Calculated properties

[transition-state theory on ωB97M-V//PBE0-D3(BJ) with Lindemann falloff] gas-phase reaction Al(N(CH3)2)2(hfac) → AlH(N(CH3)2)(hfac) + CH3NCH2, hfac: hexafluoroacetylacetonate (remark: this method missed its lab check on main-group rates): log10 of the rate constant in s⁻¹ (300 °C, in 100 Pa of N2) = -7.3
[r²SCAN+rVV10 + harmonic transition-state theory on rescaled rev-vdW-DF2 geometries and vibrations] inward diffusion of C at the Si-terminated C54-TiSi2(111) surface, axes a < b < c, 1.5 C atoms/nm², from its most stable site up to 2.15 Å deep to that 2.15 to 4.3 Å deep (remark: not checked against measurements; the clean surface is partly reconstructed; a host atom moved far off its site): log10 of the rate constant in s⁻¹ (200 °C) = 1.9, log10 of the rate constant in s⁻¹ (300 °C) = 3.8, log10 of the rate constant in s⁻¹ (400 °C) = 5.2
[rev-vdW-DF2 + harmonic transition-state theory] outward hopping of O atoms at the Al-terminated (001) facet of θ-CuAl2, 1.4 O atoms/nm², from its most stable site 2.15 to 5 Å deep to that up to 2.15 Å deep (remark: not checked against measurements): log10 of the rate constant in s⁻¹ (200 °C) = 0.9, log10 of the rate constant in s⁻¹ (300 °C) = 3.0, log10 of the rate constant in s⁻¹ (400 °C) = 4.5
[transition-state theory on r²SCAN+rVV10] hydrogenated amorphous silicon carbide (SiC:H) with 42% H (modelled as Si40C44H60), reaction Si-C + H2O → Si-OH + H-C of one molecule with one Si-C bond, at one 1.9 Å bond picked for a low transition state, with the attacked Si bonded to 4 C, and the leaving C to 4 Si at angles of 86°, 121° and 122° to the bond (remark: not checked against measurements; the glass is a bond-switching model; may be several orders of magnitude too high; no tunnelling or back reaction): log10 of the rate constant in s⁻¹ (once the molecule is beside the bond, 25 °C) = -9.6, log10 of the rate per bond in s⁻¹ (in equilibrium with the gas at 1 bar, 25 °C) = -12.4
[BEEF-vdW + harmonic transition-state theory on rescaled rev-vdW-DF2 geometries and vibrations] inward diffusion of O at the Ni-terminated δ-Ni2Si(100) surface, axes b < a < c, the most weakly bound atom of an adsorbed layer of 5.7 O atoms/nm² (3 per cell), with the others left on the surface, from its most stable site up to 2.15 Å deep to that 2.15 to 4.3 Å deep (remark: not checked against measurements; a whole plane shifted sideways, so it may depend on the slab's size): log10 of the rate constant in s⁻¹ (200 °C) = -10.5, log10 of the rate constant in s⁻¹ (300 °C) = -6.4, log10 of the rate constant in s⁻¹ (400 °C) = -3.6
[transition-state theory on r²SCAN+rVV10] hydrogenated silicon-rich silicon nitride (SRN, a-SiN:H, H atomic fraction 13%) represented by Si52N56H16, reaction Si-N + H2 → Si-H + H-N of one molecule with one Si-N bond, at one 1.85 Å bond picked for a low transition state, with the attacked Si bonded to 4 N, and the leaving N to 3 Si at angles of 110° and 131° to the bond (remark: not checked against measurements; the glass is a bond-switching model; may be several orders of magnitude too high; no tunnelling or back reaction): log10 of the rate constant in s⁻¹ (once the molecule is beside the bond, 25 °C) = -11.8, log10 of the rate per bond in s⁻¹ (in equilibrium with the gas at 1 bar, 25 °C) = -14.8
[BEEF-vdW + harmonic transition-state theory on rescaled rev-vdW-DF2 geometries and vibrations] outward diffusion of C at the Ru/Si-terminated CsCl-type RuSi(110) surface, 1.4 C atoms/nm², from its most stable site 2.15 to 4.3 Å deep to that up to 2.15 Å deep (remark: not checked against measurements): log10 of the rate constant in s⁻¹ (200 °C) = -6.4, log10 of the rate constant in s⁻¹ (300 °C) = -3.0, log10 of the rate constant in s⁻¹ (400 °C) = -0.6
[transition-state theory on r²SCAN+rVV10] Si28B24N54C8H10 model of amorphous SiBCN with 8 at.% hydrogen, reaction Si-C + NH3 → Si-NH2 + H-C of one molecule with one Si-C bond, at one 1.77 Å bond picked for a low transition state and for a low product, with the attacked Si bonded to 2 N and 1 C, and the leaving C to 1 B and 2 Si at angles of 110° and 117° to the bond (remark: not checked against measurements; the glass is a bond-switching model; this glass's gap and easiest reactions may be those of defects; may be several orders of magnitude too high; the attacked bond doesn't fully break; no tunnelling or back reaction): log10 of the rate constant in s⁻¹ (once the molecule is beside the bond, 25 °C) = -8.3, log10 of the rate per bond in s⁻¹ (in equilibrium with the gas at 1 bar, 25 °C) = -8.3
[transition-state theory on r²SCAN-D4//PBE0-D3(BJ) with Lindemann falloff] the gas-phase reaction AlH2(CH3O) → AlH3 + HCHO (remark: the same calculation in ωB97M-V missed its lab check on main-group rates; the saddle lies below the separated products): log10 of the rate constant in s⁻¹ (300 °C, in 100 Pa of N2) = -5.2
[BEEF-vdW + harmonic transition-state theory on rescaled rev-vdW-DF2 geometries and vibrations] B migration (outward) at CoSi2(111) (Si termination), 2.0 B atoms/nm², from its most stable site up to 2.58 Å deep to that on the surface (remark: not checked against measurements; the thin clean slab is slightly more stable with its upper planes slid; metastable, as a structure with a displaced host atom lies over 1 eV lower): log10 of the rate constant in s⁻¹ (200 °C) = 9.5, log10 of the rate constant in s⁻¹ (300 °C) = 10.1, log10 of the rate constant in s⁻¹ (400 °C) = 10.5
[transition-state theory on CCSD(T)//PBE0-D3(BJ) with Lindemann falloff] gas-phase reaction Al(CH3)3 → Al(CH2)(CH3) + CH4 (remark: the same calculation in ωB97M-V missed its lab check on main-group rates): log10 of the rate constant in s⁻¹ (300 °C, in 100 Pa of N2) = -16.5
[rev-vdW-DF2 + harmonic transition-state theory] diffusion of subsurface F toward the Al/Sc-terminated Al3Sc(111) surface, 1.1 F atoms/nm², from its most stable site up to 2.15 Å deep to that on the surface (remark: not checked against measurements): log10 of the rate constant in s⁻¹ (200 °C) = 11.6, log10 of the rate constant in s⁻¹ (300 °C) = 11.8, log10 of the rate constant in s⁻¹ (400 °C) = 11.9
[rev-vdW-DF2 + harmonic transition-state theory] N diffusion into the Si-terminated TaSi2(10-12) surface, 1.0 N atoms/nm², from its most stable site on the surface to that up to 2.15 Å deep (remark: not checked against measurements): log10 of the rate constant in s⁻¹ (200 °C) = -10.3, log10 of the rate constant in s⁻¹ (300 °C) = -6.2, log10 of the rate constant in s⁻¹ (400 °C) = -3.3
[transition-state theory on r²SCAN+rVV10] borosilicate glass (BSG) with 4 B atoms per 15 Si atoms (Si30B8O72 cell), reaction Si-O + HF → Si-F + H-O of one molecule with one Si-O bond, at one 1.63 Å bond picked for a low transition state, with the attacked Si bonded to 4 O, and the leaving O to 2 Si at an angle of 133° to the bond (remark: not checked against measurements; the glass is a bond-switching model; may be several orders of magnitude too high; no tunnelling or back reaction): log10 of the rate constant in s⁻¹ (once the molecule is beside the bond, 25 °C) = -5.4, log10 of the rate per bond in s⁻¹ (in equilibrium with the gas at 1 bar, 25 °C) = -5.4
[RPBE + harmonic transition-state theory on rescaled rev-vdW-DF2 geometries and vibrations] outward diffusion of O at the Ir(111) surface, the most weakly bound atom of an adsorbed layer of 5.2 O atoms/nm² (3 per cell), with the others left on the surface, from its most stable site up to 2.15 Å deep to that on the surface (remark: not checked against measurements; rough, as the saddle is mainly a motion of other atoms): log10 of the rate constant in s⁻¹ (200 °C) = 10.8, log10 of the rate constant in s⁻¹ (300 °C) = 11.3, log10 of the rate constant in s⁻¹ (400 °C) = 11.6
[RPBE + harmonic transition-state theory on rescaled rev-vdW-DF2 geometries and vibrations] outward diffusion of F at the Al/Ni-terminated NiAl(110) surface, 1.4 F atoms/nm², from its most stable site 2.15 to 4.3 Å deep to that up to 2.15 Å deep (remark: not checked against measurements): log10 of the rate constant in s⁻¹ (200 °C) = 10.5, log10 of the rate constant in s⁻¹ (300 °C) = 10.9, log10 of the rate constant in s⁻¹ (400 °C) = 11.2
[RPBE + harmonic transition-state theory on rescaled rev-vdW-DF2 geometries and vibrations] H outdiffusion at Ru(10-15) (stepped surface), 1.0 H atoms/nm², from its most stable site up to 2.15 Å deep to that on the surface, no tunneling: log10 of the rate constant in s⁻¹ (200 °C) = 9.8, log10 of the rate constant in s⁻¹ (300 °C) = 10.4, log10 of the rate constant in s⁻¹ (400 °C) = 10.8
[transition-state theory on r²SCAN+rVV10] Ta3N5 (amorphous), reaction Ta-N + H2O → Ta-OH + H-N of one molecule with one Ta-N bond, at one 2.06 Å bond picked for a low transition state, with the attacked Ta bonded to 6 N, and the leaving N to 3 Ta at angles of 103° and 119° to the bond (remark: not checked against measurements; a learned potential made the glass; other bonds change too; the search is unsure in glasses with a metal; includes the molecule's move from another atom, where it may react more easily; the attacked bond doesn't fully break; no tunnelling or back reaction): log10 of the rate constant in s⁻¹ (once the molecule is beside the bond, 400 °C) = 11.3, log10 of the rate constant in s⁻¹ (once the molecule is beside the bond, 900 °C) = 12.2
[RPBE + harmonic transition-state theory on rescaled rev-vdW-DF2 geometries and vibrations] outward diffusion of H at the ferromagnetic Ni(111) surface, 2.1 H atoms/nm², from its most stable site 2.15 to 4.3 Å deep to that up to 2.15 Å deep, no tunneling: log10 of the rate constant in s⁻¹ (200 °C) = 7.6, log10 of the rate constant in s⁻¹ (300 °C) = 8.5, log10 of the rate constant in s⁻¹ (400 °C) = 9.2
[transition-state theory on PBE0-D3(BJ)//ωB97M-V with Lindemann falloff] gas-phase reaction cyclo[CH2CH2CH2CH2CH2CH2] → cyclo[CH2CH2CH2CH2CHCH] + H2 (remark: the same calculation in ωB97M-V missed its lab check on main-group rates): log10 of the rate constant in s⁻¹ (300 °C, in 100 Pa of N2) = -30.3
[transition-state theory on ωB97M-V//PBE0-D3(BJ) with Lindemann falloff] the gas-phase reaction Al(N(CH3)2)2Cp → AlH(N(CH3)2)Cp + CH3NCH2 (remark: this method missed its lab check on main-group rates): log10 of the rate constant in s⁻¹ (300 °C, in 100 Pa of N2) = -3.3
[transition-state theory on r²SCAN+rVV10] borophosphosilicate glass (BPSG) with 3 B and 2 P atoms per 14 Si atoms (Si28B6P4O75 cell), reaction B-O + NH3 → B-NH2 + H-O of one molecule with one B-O bond, at one 1.37 Å bond picked as typical, with the attacked B bonded to 3 O, and the leaving O to 1 B and 1 Si at an angle of 138° to the bond (remark: not checked against measurements; the glass is a bond-switching model; may be several orders of magnitude too high; no tunnelling or back reaction): log10 of the rate constant in s⁻¹ (once the molecule is beside the bond, 25 °C) = -12.1, log10 of the rate per bond in s⁻¹ (in equilibrium with the gas at 1 bar, 25 °C) = -12.1
[r²SCAN+rVV10 + harmonic transition-state theory on rescaled rev-vdW-DF2 geometries and vibrations] diffusion of subsurface O toward the Al/Ir-terminated IrAl(110) surface, 2.0 O atoms/nm², from its most stable site up to 2.15 Å deep to that on the surface (remark: not checked against measurements): log10 of the rate constant in s⁻¹ (200 °C) = 12.2, log10 of the rate constant in s⁻¹ (300 °C) = 12.4, log10 of the rate constant in s⁻¹ (400 °C) = 12.6
[BEEF-vdW + harmonic transition-state theory on rescaled rev-vdW-DF2 geometries and vibrations] diffusion of subsurface O toward the Al/Co-terminated CoAl(110) surface, the most weakly bound atom of an adsorbed layer of 10.3 O atoms/nm² (7 per cell), with the others left on the surface, from its most stable site up to 2.15 Å deep to that on the surface (remark: not checked against measurements; metastable, as a structure with another adatom moved lies lower; magnetic, but relaxed without spin): log10 of the rate constant in s⁻¹ (200 °C) = 13.0, log10 of the rate constant in s⁻¹ (300 °C) = 13.0, log10 of the rate constant in s⁻¹ (400 °C) = 13.0